Computed values

## ZrNbMn$_2$ (P4/mmm)
r²SCAN+rVV10 results
formation energy: 0.02 eV/atom

## Fe8Sb3As (I4mm)
r²SCAN+rVV10 results
calculated band gap: 0.00 eV

## ordered Ga$_{0.5}$Al$_{0.5}$Sb (R3m), at a pressure of 2 GPa
HSE06 hybrid DFT results
calculated band gap: 1.15 eV

## Pt$_3$Ni$_3$Ge$_2$Si (P$\bar{6}$2m)
SCAN results
density of states within about 0.2 eV of the Fermi level: 0.268 states/eV per atom